When K4AgAuBr10 (space group P4mm) is calculated with r2SCAN, the energy of mixing ΔE_mix (reference states: K2AgBr5 and K2AuBr5, both in space group I4mm) is -0.825 meV atom⁻¹.